Simulation summary

compound & symmetry & theory & result & experiment \\
\hline
tetragonal LaEuIr$_2$B$_2$N$_2$ & #99 & r²SCAN & magnetisation μ$_{0M}$ 0.70 T; degree of spin polarisation at the Fermi energy 66 % & - \\
tetragonal EuAgMo$_2$O$_8$ & #82 & r²SCAN & magnetisation μ$_{0M}$ 0.44 T & - \\
hexagonal V$_4$GaAsN$_2$ & #187 & r²SCAN & magnetisation μ$_{0M}$ 0.050 T; degree of spin polarisation at the Fermi energy -7 % & - \\
Fe3Co3Ga2 & Pmmm & r²SCAN & magnetisation μ$_{0M}$ 1.50 T; degree of spin polarisation at the Fermi energy -12 % & - \\
orthorhombic FeCo & #65 & r²SCAN & magnetisation μ$_{0M}$ 2.41 T; degree of spin polarisation at the Fermi energy -47 % & FeCo (phase not stated): saturation magnetisation = 2.45 T (Permendur, nominal 50% Co) \\
orthorhombic AgCuF$_5$ & #63 & r2SCAN+rVV10 & magnetisation μ$_{0M}$ 0.12 T; degree of spin polarisation at the Fermi energy -100 % & - \\
tetragonal Am$_4$S$_7$ & #111 & r²SCAN & magnetisation μ$_{0M}$ 1.16 T; degree of spin polarisation at the Fermi energy 91 % & - \\
trigonal Ni$_3$AlO$_6$ & #164 & r2SCAN+U & magnetisation μ$_{0M}$ 0.35 T; degree of spin polarisation at the Fermi energy 100 % & - \\
La2Mg & I4/mmm & r²SCAN & magnetisation μ$_{0M}$ 0.089 T; degree of spin polarisation at the Fermi energy 16 % & - \\
orthorhombic potassium barium hexanitrocuprate(II) (K$_2$BaCu(NO$_2$)$_6$) & #69 & r²SCAN & magnetisation μ$_{0M}$ 0.037 T & - \\
Cu2FeBr6 & C2/c & r2SCAN+U+rVV10 & magnetisation μ$_{0M}$ 0.19 T; degree of spin polarisation at the Fermi energy 100 % & - \\
TlPb2PuCl8 & Pmmm & r2SCAN+rVV10 & magnetisation μ$_{0M}$ 0.17 T & - \\
tetragonal NiRh$_3$Pt$_{12}$ & #123 & r²SCAN & magnetisation μ$_{0M}$ 0.38 T; degree of spin polarisation at the Fermi energy -12 % & - \\
cubic Y$_3$ZnC & #221 & r²SCAN & magnetisation μ$_{0M}$ 0.10 T; degree of spin polarisation at the Fermi energy -77 % & - \\
orthorhombic Cr$_2$NiRh$_6$ & #69 & r²SCAN & magnetisation μ$_{0M}$ 0.19 T; degree of spin polarisation at the Fermi energy 36 % & - \\
monoclinic Fe$_3$Zn$_{22}$ & #12 & r²SCAN & magnetisation μ$_{0M}$ 0.18 T; degree of spin polarisation at the Fermi energy -34 % & - \\